Calculated properties

We ran DFT-r2SCAN on InP (F-43m) with Ga on 3.12% of the In sites (6.1×10²⁰ cm⁻³) (periodic array of neutral dopants, at the undoped r2SCAN+rVV10 lattice, site symmetry -43m) (remark: not checked against measurements) and found that its mean nearest-neighbor distance of Ga is 2.405 Å, its displacement of Ga from the lattice site is 0.00 Å and its mean nearest-neighbor distance of the replaced atom in the undoped host is 2.549 Å.